Ga2I6 in solid form, P21/c phase, molecular solid, 2 formula units in each primitive cell
functional: rev-vdW-DF2
average Ga-I bond distance: 2.613 Å
shortest intermolecular I···I distance: 4.05 Å